Simulation summary

trigonal ordered K1.5Na0.5MoO4 (P-3m1, trigonal), neutral V(O) center (2-fold site), pure-element reservoirs, 42-atom supercell | hybrid DFT (HSE06) | ΔEf 4.59 eV
tetragonal CuHg2GaSe4 (I-42m, tetragonal), neutral V(Cu) center, pure-element reservoirs, 32-atom supercell | DFT (r2SCAN) | ΔEf 0.69 eV
tetragonal TiCu2Al (P4mm, tetragonal), neutral V(Ti) center (site 1 of 3), pure-element reservoirs, 48-atom supercell | r2SCAN+D3(BJ) | ΔEf 1.99 eV
cubic V2WFe (Fm-3m, cubic), neutral W(Fe) center, pure-element reservoirs, 32-atom supercell | BEEF-vdW | ΔEf 0.12 eV
Cd2SSe (Cm), neutral Li interstitial, 32-atom cell, from the pure elements | DFT (PBEsol) | ΔEf -0.25 eV
Sr3Ta2TiO9 (P-3m1), neutral O vacancy (next to 1 Ta and 1 Ti), 30-atom cell, from the pure elements | hybrid DFT (HSE06) (remark: doubtful: it includes the strain energy of another functional's geometry) | ΔEf 6.63 eV
Sn2Si5Ge7 (P1), neutral Ge vacancy (site 7 of 7), 28-atom cell, from the pure elements | DFT (r2SCAN) | ΔEf 2.37 eV
cubic ordered Hf0.5Zr0.5V2 (F-43m, cubic), neutral v(Hf) center, pure-element reservoirs, 24-atom supercell | mBEEF | ΔEf 3.23 eV
monoclinic Rb2PdHg2Cl8 (C2/m, monoclinic), neutral V(Hg) center, pure-element reservoirs, 26-atom supercell | MACE-MPA-0+D3(BJ) (machine-learned potential) | ΔEf 1.55 eV
monoclinic ordered Mg0.5Cd0.5Se0.5Te0.5 (Cc, monoclinic), neutral V(Cd) center, pure-element reservoirs, 32-atom supercell | MS-B86bl (remark: doubtful: it includes the strain energy of another functional's geometry) | ΔEf 2.66 eV
monoclinic Y2Ni2Cu3 (C2/m, monoclinic), neutral V(Cu) center (6-fold site), pure-element reservoirs, 28-atom supercell | hybrid DFT (HSE06) (remark: doubtful: it includes the strain energy of another functional's geometry) | ΔEf 1.26 eV
monoclinic Ga5AlN5P (Cm, monoclinic), neutral V(N) center (site 3 of 5), pure-element reservoirs, 36-atom supercell | r2SCAN+SOC (remark: doubtful: it includes the strain energy of another functional's geometry) | ΔEf 2.74 eV
monoclinic ordered PbS0.2Se0.6Te0.2 (Cm, monoclinic), neutral V(Se) center (site 1 of 3), pure-element reservoirs, 30-atom supercell | hybrid DFT (HSE06) (remark: doubtful: it includes the strain energy of another functional's geometry) | ΔEf 2.46 eV
orthorhombic ordered GaSe0.75S0.25 (Pmn21, orthorhombic), neutral V(Ga) center (site 4 of 4), pure-element reservoirs, 32-atom supercell | HSE06+D3(BJ) (remark: doubtful: it includes the strain energy of another functional's geometry) | ΔEf 3.23 eV
monoclinic NaAuSe2 (P21/c, monoclinic), neutral He(i) center, pure-element reservoirs, 32-atom supercell | r2SCAN+D3(BJ) (remark: doubtful: it includes the strain energy of another functional's geometry) | ΔEf 0.72 eV
triclinic ordered Hg0.625Zn0.375Te (P1, triclinic), neutral V(Te) center (site 4 of 8), pure-element reservoirs, 32-atom supercell | DFT (PBEsol) | ΔEf 1.53 eV
NaBa3N (P63/mmc), neutral B interstitial, 30-atom cell, from the pure elements | SevenNet-l3i5 (machine-learned potential) | ΔEf 0.19 eV
HfZr2V2N5 (R-3m), neutral N vacancy (next to 6 Zr), 40-atom cell, from the pure elements | DFT (r2SCAN) (remark: doubtful) | ΔEf 1.84 eV
tetragonal Sc2Zr2BiAs (I4mm, tetragonal), neutral V(Sc) center (9-fold site), pure-element reservoirs, 30-atom supercell | r2SCAN+SOC (remark: doubtful: it includes the strain energy of another functional's geometry) | ΔEf 2.07 eV
Sc3Ni4P4 (C2/m), neutral Ni-on-Sc antisite (6-fold site), 33-atom cell, from the pure elements | DFT (PBEsol) | ΔEf 3.64 eV
triclinic RaGa2SiSe6 (P1, triclinic), neutral V(Se) center (site 5 of 6), pure-element reservoirs, 30-atom supercell | DFT (r2SCAN) | ΔEf 2.13 eV
trigonal CoS2O6F2 (P-3, trigonal), neutral S(i) center, pure-element reservoirs, 33-atom supercell | hybrid DFT (HSE06) (remark: doubtful: it includes the strain energy of another functional's geometry) | ΔEf 2.57 eV
trigonal Ba3NbTi2O9 (P-3m1, trigonal), neutral V(O) center (next to 1 Nb and 1 Ti), pure-element reservoirs, 30-atom supercell | MACE-MPA-0 (machine-learned potential) | ΔEf 5.87 eV
monoclinic ordered In0.4Al0.6P0.4As0.6 (Cm, monoclinic), neutral V(Al) center (next to 2 As and 2 P), pure-element reservoirs, 30-atom supercell | DFT (PBEsol) (remark: doubtful) | ΔEf 4.20 eV
monoclinic ordered Sn0.125Ge0.875Se (Pm, monoclinic), neutral V(Ge) center (site 1 of 7), pure-element reservoirs, 32-atom supercell | DFT (LDA) (remark: doubtful: the cells may differ in a second way, such as a distortion that only some of them made, so their differences needn't come from the stated change) | ΔEf 1.13 eV
orthorhombic In2GaAl3Sb6 (Pmm2, orthorhombic), neutral V(In) center, pure-element reservoirs, 48-atom supercell | WC (remark: doubtful: it includes the strain energy of another functional's geometry) | ΔEf 2.02 eV
orthorhombic Mg6Ir (Cmcm, orthorhombic), neutral Ir(Mg) center (next to 2 Ir and 7 Mg), 42-atom simulation cell, Ir-rich chemical potentials | mBEEF (remark: doubtful: it includes the strain energy of another functional's geometry) | ΔEf 0.49 eV
orthorhombic ordered Ga0.75Al0.25P0.75Sb0.25 (Pmm2, orthorhombic), neutral V(Ga) center (site 1 of 3), pure-element reservoirs, 32-atom supercell | DFT (r2SCAN) (remark: doubtful) | ΔEf 2.64 eV
rhombohedral Cs3K2AuAs2 (R-3m, rhombohedral), neutral Ar(i) center, pure-element reservoirs, 32-atom supercell | DFT (LDA) (remark: doubtful: it includes the strain energy of another functional's geometry) | ΔEf 0.87 eV
BaSi2 (P6/mmm), neutral Ba interstitial, 36-atom cell, Ba-rich | DFT (r2SCAN) | ΔEf 3.23 eV
hexagonal Y6RhIn2 (P-62m, hexagonal), neutral In(i) center, pure-element reservoirs, 27-atom supercell | PET-OMat-S (machine-learned potential) | ΔEf 0.74 eV
rhombohedral Ag3Ga2Al6 (R-3m, rhombohedral), neutral Ga(i) center, pure-element reservoirs, 44-atom supercell | DFT (r2SCAN) (remark: doubtful) | ΔEf 2.18 eV